Calculations on CoNi2InSb (P-6m2) (-0.75% uniaxial strain along [1-100]) with r²SCAN yield a DOS within ~0.2 eV of EF of 0.857 states/eV per atom, an E_strain of 0.366 meV atom⁻¹ and a tension-positive uniaxial stress of -1.045 GPa.

With PET-OMat-S (machine-learned potential), we obtain for Pd2In3 (#194) a V/N of 22.2 Å^3/atom.

Calculations on CdGa7 (#225) with BLYP yield a DOS within ~0.2 eV of EF of 0.413 states/eV per atom.

With PBEsol+DMFT, we obtain for TaWCo6 (#25) (-2% biaxial strain in the (001) plane) a largest persistent d-electron local moment in the paramagnet of 0.321 μB, an instantaneous d-shell moment (maximum over sites) of 1.450 μB and an effective mass enhancement of 1.508.

Calculations on CsLaTe2 (P63/mmc) with MACE-MPA-0 (machine-learned potential) yield a C44 of 12.70 GPa, a polycrystalline Poisson's ratio ν (Hill average) of 0.270, a longitudinal acoustic velocity (polycrystalline average) of 3.047 km/s, an aggregate shear-wave velocity VS of 1.712 km/s and an elastic Debye temperature θD of 160.1 K.

Calculations on Y2InAlN4 (#12) with PET-OMat-S+D3(BJ) (machine-learned potential) yield a formation energy from the elements of -1.15 eV/atom.

With rev-vdW-DF2, we obtain for AgSb2S4 (#166) a V/N of 22.1 Å^3/atom.

Calculations on AgNi7 (R-3m) with PBEsol yield a V/N of 11.2 Å^3/atom.